Computed values

Sc₄FeRh₃ [I4/mmm]
functional: HSE06
calculated band gap: 0.00 eV

beta-silver gallium oxide(010) slab, 7.1-Å-thick slab
functional: r²SCAN+rVV10+SOC
remark: doubtful: it includes the strain energy of another functional's geometry
surface energy σ: 1.36 J/m^2

In₂Al₃PAs₄(010) slab [Cm], 8.2-Å-thick slab
functional: MACE-MPA-0 (machine-learned potential)
surface energy σ: 0.55 J/m^2

AsSBr [P21/m], sheet, 3 layers
functional: r²SCAN+D3(BJ)
cleaving energy: 0.24 J/m^2

Na₂GaI₃ [Immm], point defect Br_I (site 2 of 2), 1 out of 27
functional: PET-OMat-S (machine-learned potential)
substitution energy: -0.49 eV

Ti₂TaNbAl₁₂ [P4/mmm], point defect Hg_Al (next to 8 Al and 4 Nb), Hg doping level: 4.17%
functional: r²SCAN+SOC
N(E) within ~0.4 eV of EF: 0.332 states/eV per atom

Cd₃ZnSe₄ [I4̄2m]
functional: Stillinger-Weber (force field)
volume per atom: 26.4 Å³ per atom

Cs₅AuAs₂(112̄0) slab [R3̄m], 9.2-Å-thick slab
functional: HSE12
calculated band gap: 0.50 eV

Ca₂Pb₄Te₃Se₃ [Pmmm]
functional: N12-SX
strong-absorption onset (α = 10 μm⁻¹): 2.127 eV
589 nm reflectivity: 41.99 %
index of refraction at 589 nm: 4.641
589 nm extinction coefficient: 0.421
index of refraction at 193 nm: 0.947
193 nm extinction coefficient: 2.019

MgPd₃Au₃(101̄1) slab [P6₃/m], 7.6-Å-thick slab
functional: r²SCAN+D3(BJ)-ATM
surface energy σ: 1.67 J/m^2

Cr₃Al [Pm3̄n], point defect Pb_Al, 1 out of 8
functional: LDA
N(E) within ~0.4 eV of EF: 0.714 states/eV per atom

Fe₁₀Si(100) slab [C2/m], 14.9-Å-thick slab
functional: HSE12
work function φ: 3.94 eV